- gaseous [V(nPr)4]2: PBE0-D3(BJ) (remark: a ground state's spin is unsure) V-L bond length (L bound through C) 2.008 Å, IAO partial charge of the central V atom 1.29 e, net Bader charge on the V center 1.70 e, M···M distance (M = central atom) 4.879 Å
- gaseous VMe3, name: trimethylvanadium: ωB97X-D3(BJ) distance between the central V atom and a coordinating C atom 2.055 Å, θ_min(C–V–C) 119 °, widest angle at vanadium between two V–C bonds 120 °
- gaseous V(CF3)Cl3, name: trichloro(trifluoromethyl)vanadium: ωB97X-D3(BJ) V-C internuclear distance 2.054 Å, shortest V–Cl bond length (central atom to ligand) 2.105 Å, center-to-ligand d_max(V–Cl) 2.123 Å, smallest C–V–Cl bond angle 99 °, largest angle subtended at V by C and Cl 103 °, θ_min(Cl–V–Cl) 111 °